Simulation summary

crystal	theory	E − E_start [eV]
Si: silicon with 1 C, 1 O and 1 H added, in charge state −1, structure d929dd	PBEsol	-1.97